Simulation summary

At the GGA-PBEsol level, Si substituting for Sn in rutile SnO2 in P42/mnm (1 in 8) (remark: doubtful) shows a substitution energy E_sub of -1.97 eV. At the SevenNet-0 (machine-learned potential) level, Hf incorporated on the W sublattice (HfW) in NbWCN in Pmm2 (at a (010) biaxial strain of -4.5% (ordered structure's axes), site fraction 1/8) shows a substitution energy E_sub of -2.12 eV. At the GGA-PBEsol level, Y incorporated on the Ba sublattice (YBa) in frankdicksonite (barium fluoride) (on 1 of 8 sublattice sites) shows a substitution energy E_sub of 1.36 eV. At the GGA-PBEsol level, P incorporated on the Si sublattice (PSi) in 3C-silicon carbide (on 1 of 27 sublattice sites) shows a substitution energy E_sub of 1.16 eV. According to PBE+D3(BJ), Cu incorporated on the Pb sublattice (CuPb) in 4H-lead iodide (on 1 of 8 sublattice sites) has a substitution energy E_sub of 2.43 eV. At the GGA-PBE level, P substituting for Se (next to 3 Pt) in HfPtSe4 in P-3m1 (1 in 16) (remark: doubtful: it includes the strain energy of another functional's geometry) shows a substitution energy E_sub of 0.78 eV. At the SevenNet-l3i5 (machine-learned potential) level, Al substituting for Si in VSiC2 in P3m1 (1 in 9) shows a substitution energy E_sub of 0.20 eV. According to GGA-PBEsol, Te substituting for Bi in Na3Bi in Fm-3m (1 in 8) has a substitution energy E_sub of -0.74 eV. At the GGA-PBE level, Pb incorporated on the Na sublattice (PbNa) in NaSrIn3P4 in P-43m (on 1 of 4 sublattice sites) shows a substitution energy E_sub of 2.18 eV. According to r²SCAN, Al substituting for Ga (site 2 of 2) in YGa2N3 in P3m1 (1 in 8) has a substitution energy E_sub of -1.74 eV. According to AM05, Hf incorporated on the Zr sublattice (HfZr) (3-fold site) in ZrWN2 in P3 (on 1 of 9 sublattice sites) (remark: doubtful: it includes the strain energy of another functional's geometry) has a substitution energy E_sub of 0.07 eV. At the PBE+D3(BJ) level, Sb substituting for S (next to 4 Cd) in Cd5ZnS3Se3 in P3m1 (1 in 9) (remark: doubtful: it includes the strain energy of another functional's geometry) shows a substitution energy E_sub of 2.65 eV.